## MnCl2 (space group C2/m), on the lattice of MnBr2
r²SCAN+rVV10 results
largest single-site spin moment (m_max): 4.546 μ_B

## CoCuAl2 (space group P4/mmm), under an applied pressure of 10 GPa
LAK results
near-Fermi-level density of states (DOS, window half-width ≈ 0.2 eV): 0.412 states/eV per atom

## Ga7P4As3 (space group R3)
GGA-PBEsol results
elastic stiffness coefficient c13: 36.82 GPa
elastic stiffness coefficient c33: 160.8 GPa
elastic stiffness coefficient c44: 43.39 GPa
Poisson's ratio (Voigt–Reuss–Hill average): 0.242
empirical Vickers hardness estimate: 7.363 GPa
longitudinal wave velocity of the polycrystalline aggregate: 5.522 km/s

## CuBiOTe (space group P4/nmm), biaxially strained by +2% in the (100) plane
r²SCAN results
c lattice constant: 9.833 Å
D_calc: 8.601 g/cm³
mean distance to the closest neighbouring atom: 2.499 Å
minimum distance from Te to its nearest neighbors: 2.654 Å
distance from Te to its farthest first-shell neighbor: 2.674 Å
out-of-plane strain normal to (100): -1.357 %
measured: unstrained CuBiOTe (tetragonal layered, P4/nmm): a = 4.038, c = 9.518 Å (XRD refinement)